Compound; Case; Functional; Remark; Position of the 0/-1 charge transition level relative to the valence-band maximum of 4H-SiC [eV]
Si vacancy with added 3 H near the interface of nitrided SiO2 on 4H-SiC(11-20); 2.2 Å on the 4H-SiC side of interface 1; DFT-r2SCAN; "one site in one model; the same calculation in HSE06 missed its lab check"; 1.24